First-principles data

With ωB97M-V//ωB97X-D3(BJ), we obtain for gaseous As(NEt2)2(OH) (name: bis(diethylamino)(hydroxy)arsine) (remark: the ion is at best metastable) an As 4p AO contribution to the excess-electron MO (optimized anion) of 64 %, a N 2p AO contribution to the excess-electron MO (optimized anion) of 18 %, an O 2p AO contribution to the excess-electron MO (optimized anion) of 9 % and a root-mean-square (RMS) radius of the orbital occupied by the extra electron in the geometry-optimized anion of 2.0 Å.